Relaxed structures from a DFT study of interstitial H in amorphous In-Y oxide (In:Y = 5:1)

They can include metastable forms and reference structures, such as a clean host or a free molecule. Learned potentials proposed many of the starting structures, and made any amorphous part.

A periodic cell (HIn50O90Y10, charge -1), relaxed in r2SCAN:
151
Lattice="12.6047 0 0 0 12.6047 0 0 0 12.6047" pbc="T T T"
In 1.791 7.964 0.101
O 3.949 8.276 0.12
In 10.715 8.777 0.077
O 4.557 11.775 0.139
O 8.895 1.868 0.348
In 2.152 4.24 0.348
In 10.597 3.194 0.398
In 8.14 6.019 0.444
O 7.358 4.111 0.803
O 7.332 11.976 0.901
O 1.041 0.422 0.985
O 4.248 4.748 0.966
O 9.067 7.895 1.037
O 1.655 6.113 1.112
In 7.628 9.733 1.059
In 4.963 6.804 1.165
In 3.608 10.176 1.235
O 4.24 1.548 1.338
O 10.06 5.09 1.267
In 12.134 5.905 1.298
O 11.838 10.075 1.28
In 5.665 3.124 1.536
O 6.868 6.84 1.998
O 5.658 9.837 2.016
O 9.924 12.419 2.05
O 1.947 8.948 2.175
In 11.965 0.571 2.266
O 2.023 3.359 2.346
Y 5.526 12.409 2.257
O 10.919 2.437 2.364
In 2.577 1.119 2.541
In 8.668 1.444 2.538
O 11.641 7.507 2.683
O 6.6 1.629 2.822
O 3.434 11.639 2.762
In 9.544 7.958 3.132
O 8.282 9.735 3.065
In 3.371 4.735 3.233
O 4.403 6.696 3.244
In 12.593 9.538 3.151
O 12.041 4.901 3.263
In 9.974 4.454 3.403
O 5.458 4.16 3.47
O 0.859 1.164 3.747
O 11.944 11.55 3.666
O 8.531 3.048 3.842
In 2.772 8.036 3.831
In 9.795 11.137 3.798
In 6.598 6.13 3.931
O 8.875 6.217 3.992
In 6.212 9.499 4.012
O 1.96 6.138 4.196
O 3.855 1.05 4.367
Y 0.483 3.264 4.35
O 10.639 9.303 4.354
O 6.048 11.576 4.435
In 12.466 6.584 4.542
O 9.041 0.294 4.567
O 4.143 9.291 4.732
O 0.839 8.542 4.824
In 6.537 3.004 4.86
O 2.682 3.692 5.026
H 4.51 6.652 5.136
Y 3.752 11.536 5.055
O 6.776 7.908 5.175
In 0.178 12.49 5.429
O 10.115 4.175 5.583
O 1.734 11.133 5.603
O 11.707 1.788 5.671
In 9.586 2.125 5.703
O 6.946 5.044 5.692
In 7.442 12.241 5.857
O 0.344 4.755 6.026
O 11.076 6.95 6.05
In 3.424 2.058 6.11
O 4.286 6.49 6.068
O 8.482 10.383 6.068
O 7.512 1.782 6.227
In 2.33 5.418 6.238
In 9.001 5.824 6.2
Y 10.482 9.269 6.574
O 5.162 3.048 6.707
O 11.647 11.224 6.661
In 1.3 9.389 6.834
O 1.517 1.5 6.903
In 3.97 8.525 7.017
In 7.348 8.879 7.074
O 5.575 9.898 7.115
O 4.014 12.603 7.218
O 8.968 7.656 7.325
O 1.46 7.031 7.359
Y 5.571 5.165 7.581
In 12.098 5.87 7.593
In 12.158 2.145 7.77
O 9.909 1.624 7.851
O 6.968 12.396 7.929
O 3.204 4.806 8.043
O 8.183 5.124 8.133
O 12.142 8.97 8.064
O 11.229 3.968 8.228
In 2.199 0.303 8.519
O 1.594 10.875 8.485
In 5.173 11.391 8.519
Y 5.794 1.927 8.635
O 4.689 7.151 8.748
O 9.78 10.89 8.833
In 11.942 11.11 8.799
In 8.797 0.206 8.898
In 9.292 3.488 8.857
O 12.522 0.511 9.096
O 3.581 1.847 9.236
In 2.621 6.596 9.23
O 10.829 6.268 9.308
O 7.372 8.477 9.318
O 5.649 4.024 9.387
In 8.799 6.752 9.491
O 0.621 2.965 9.595
In 2.585 3.587 9.642
O 0.667 5.863 9.61
O 7.85 2.172 9.668
O 4.349 10.089 9.926
Y 12.197 7.926 10.037
O 5.401 0.192 10.143
In 11.878 4.524 10.33
In 8.707 9.9 10.4
In 2.29 10.289 10.373
O 1.93 8.164 10.484
Y 5.431 8.272 10.585
O 9.969 8.267 10.694
O 12.379 10.203 10.734
O 2.102 12.514 10.743
O 8.239 12.07 10.763
O 10.311 3.204 10.868
O 3.139 5.183 10.93
O 8.391 5.298 11.067
Y 0.478 1.396 11.165
In 5.154 4.691 11.302
In 7.8 3.123 11.571
In 6.315 11.672 11.636
Y 3.905 1.06 11.679
O 2.323 2.604 11.724
O 6.832 9.631 11.684
O 5.654 2.69 11.857
O 5.983 6.505 11.875
O 11.416 0.308 12.157
O 12.276 7.429 12.317
O 1.99 10.149 12.442
O 12.465 4.144 12.462
O 9.371 10.335 12.451
In 0.225 11.277 12.532
In 9.393 12.415 12.568

A periodic cell (HIn50O90Y10, charge -1), relaxed in HSE06:
151
Lattice="12.6047 0 0 0 12.6047 0 0 0 12.6047" pbc="T T T"
In 1.783 7.97 0.111
In 10.691 8.757 0.076
O 4.569 11.784 0.136
O 3.925 8.284 0.18
O 8.911 1.872 0.319
In 10.586 3.219 0.397
In 2.149 4.223 0.366
In 8.147 6.01 0.477
O 7.355 4.103 0.785
O 7.338 11.974 0.88
O 1.018 0.391 0.985
O 4.228 4.737 1.005
O 1.638 6.104 1.085
O 9.056 7.895 1.056
In 7.633 9.756 1.052
In 4.94 6.783 1.16
In 3.603 10.188 1.231
O 4.239 1.55 1.344
O 10.057 5.095 1.29
In 12.134 5.907 1.306
O 11.823 10.039 1.277
In 5.668 3.125 1.53
O 6.842 6.801 1.983
O 5.669 9.869 2.008
O 9.927 12.43 2.025
O 1.934 8.954 2.189
Y 5.535 12.411 2.234
In 11.963 0.58 2.257
O 10.912 2.425 2.332
O 2.033 3.365 2.371
In 2.574 1.113 2.539
In 8.681 1.458 2.505
O 11.633 7.488 2.706
O 3.446 11.652 2.75
O 6.622 1.621 2.77
In 9.539 7.962 3.142
In 12.583 9.517 3.145
O 8.285 9.742 3.051
In 3.39 4.736 3.247
O 12.041 4.888 3.274
O 4.402 6.691 3.256
In 9.981 4.463 3.42
O 5.477 4.148 3.477
O 11.942 11.54 3.635
O 0.844 1.17 3.733
In 9.799 11.137 3.749
O 8.551 3.044 3.817
In 2.769 8.043 3.837
In 6.589 6.151 3.933
O 8.872 6.223 3.996
In 6.185 9.522 3.995
O 1.966 6.15 4.203
Y 0.521 3.272 4.349
O 10.625 9.313 4.346
O 3.804 1.05 4.383
O 6.041 11.586 4.448
O 9.069 0.276 4.556
In 12.473 6.579 4.551
O 4.129 9.313 4.715
O 0.832 8.55 4.827
In 6.582 3.038 4.864
O 2.704 3.716 5.041
Y 3.735 11.548 5.043
O 6.771 7.938 5.134
H 4.491 6.666 5.154
In 0.145 12.47 5.398
O 10.084 4.161 5.589
O 1.724 11.17 5.611
O 11.733 1.776 5.691
In 9.611 2.105 5.691
O 6.932 5.07 5.699
In 7.461 12.243 5.84
O 0.344 4.764 6.01
In 3.437 2.075 6.116
O 4.272 6.51 6.084
O 11.087 6.938 6.053
O 8.482 10.39 6.1
O 7.545 1.777 6.171
In 2.321 5.428 6.248
In 9.002 5.821 6.206
Y 10.49 9.265 6.565
O 5.183 3.026 6.724
O 11.654 11.21 6.656
In 1.304 9.416 6.831
O 1.565 1.573 6.97
In 7.354 8.875 7.046
In 3.944 8.53 7.054
O 5.576 9.848 7.171
O 4.005 12.581 7.231
O 8.961 7.658 7.289
O 1.445 6.993 7.389
Y 5.524 5.147 7.571
In 12.101 5.86 7.596
In 12.178 2.133 7.784
O 9.906 1.614 7.85
O 6.964 12.415 7.906
O 3.189 4.783 8.047
O 8.241 5.121 8.139
O 12.148 8.977 8.056
O 11.261 3.95 8.237
In 2.217 0.295 8.517
O 1.601 10.878 8.495
In 5.181 11.393 8.514
Y 5.791 1.938 8.677
In 9.313 3.473 8.833
O 4.649 7.146 8.758
In 11.952 11.107 8.794
In 8.783 0.202 8.89
O 9.796 10.914 8.855
O 12.541 0.501 9.085
O 3.599 1.851 9.279
O 10.84 6.274 9.298
In 2.603 6.573 9.252
O 7.402 8.456 9.32
O 5.672 4.043 9.372
In 8.816 6.746 9.498
O 0.605 2.949 9.649
In 2.56 3.562 9.643
O 0.657 5.859 9.642
O 7.858 2.186 9.666
O 4.352 10.087 9.92
Y 12.206 7.929 10.037
O 5.417 0.182 10.144
In 11.878 4.521 10.339
In 8.721 9.899 10.395
In 2.295 10.28 10.373
O 1.932 8.155 10.499
Y 5.458 8.276 10.556
O 9.988 8.277 10.689
O 12.405 10.2 10.718
O 2.136 12.51 10.727
O 8.239 12.064 10.752
O 10.252 3.29 10.875
O 3.127 5.133 10.924
O 8.341 5.366 11.096
Y 0.509 1.345 11.169
In 5.144 4.689 11.273
In 7.812 3.148 11.556
In 6.319 11.664 11.63
Y 3.915 1.065 11.677
O 6.839 9.633 11.678
O 2.31 2.578 11.764
O 5.652 2.711 11.839
O 5.887 6.511 11.852
O 11.421 0.268 12.112
O 12.268 7.44 12.329
O 1.985 10.153 12.443
O 9.372 10.333 12.443
O 12.438 4.16 12.474
In 0.201 11.242 12.538
In 9.4 12.416 12.544
